Within DFT (r2SCAN), ILi₂O₆Y (space group R-3) (at p = 4 GPa) is found to have a static permittivity of 12.
Within DFT (r2SCAN), F₆MgZn₂ (space group P-31m) (at p = 12 GPa) is found to have a static permittivity of 7.
LuBiO4 (space group C2/c) was studied in DFT-PBEsol (remark: doubtful), where its static permittivity equals 25.
I₆K₂ScTl (space group R3) was studied in DFT (r2SCAN), where its static permittivity equals 10.